DFT results

BaSrTi₂O₆ in P4/mmm
functional: DFT-PBEsol
mean atomic volume: 12.2 Å³/atom

Nb₂CN in P4/nmm
functional: PW91
theoretical E_gap: 0.00 eV

Bi₂Te₂Se in R3m, uniaxial strain ∥ [11̄00]: +1.6%
functional: GLLB-SC
electron effective mass: 0.13 m₀

Ga2TeSe in P-3m1, +3.6% biaxial strain in the (0001) plane, other dimensions held
functional: PET-OMAD-S+D3(BJ) (machine-learned potential)
remark: without LO-TO splitting
highest phonon wavenumber at q = 0 (without LO–TO splitting): 279 cm^-1